compound	space group	system	observed	functional	remark	result
MnBr2	P4/nbm	-	MnBr2 (trigonal, P-3m1): ordered moment 5 μB (for Mn, 1.35 K)	B3LYP	-	largest spin moment on one atom 4.538 μB
Ag₂NiPd₉	P4/mmm	(001) biaxial strain, ε = -2%	-	r2SCAN	doubtful: the k-mesh, or the interpolation on it, may be too coarse	largest spin moment on one atom 1.061 μB
MnO₆WZn₂	P1	all spins aligned parallel	-	BLYP	-	largest spin moment on one atom 4.432 μB
MgO₃V	Cmcm	(010) biaxial strain, ε = -1%	-	r2SCAN	-	largest spin moment on one atom 1.023 μB; median energy of the optical transitions 7.398 eV; energy relative to the unstrained cell 1.959 meV/atom; mean in-plane stress, positive in tension -2.159 GPa
Co₂MnTa	P4/mmm	all spins aligned parallel	-	MS-PBEl	-	largest spin moment on one atom 2.272 μB
MgO₅V₂	Cmcm	external pressure of 12 GPa	-	LDA+U	-	largest spin moment on one atom 0.998 μB
C6H18Cr2N12	R-3	+1.6% uniaxial strain along [1-100], other dimensions held	-	r2SCAN0	-	largest spin moment on one atom 2.743 μB
CrMn2I6	C2/m	+0.5% biaxial strain in the (001) plane	-	r2SCAN+rVV10	-	largest spin moment on one atom 4.483 μB; energy relative to the unstrained cell 0.316 meV/atom; mean in-plane stress, positive in tension 0.321 GPa
FeIO₆Rb	P312	external pressure of 20 GPa	-	HSE06	-	largest spin moment on one atom 1.852 μB
LuVPO	Pmma	-	-	r2SCAN	-	largest spin moment on one atom 2.045 μB
Ba₄O₁₂RuSn₂Zr	R3̄m	-	-	HSE06	-	largest spin moment on one atom 1.559 μB
Cs2InCrCl6	Fm-3m	-	-	PBEsol	not the ground state	largest spin moment on one atom 2.782 μB; Poisson's ratio (Hill average) 0.298; longitudinal speed of sound in a polycrystal 3.197 km/s; transverse speed of sound in a polycrystal 1.715 km/s; elastic Debye temperature 185.7 K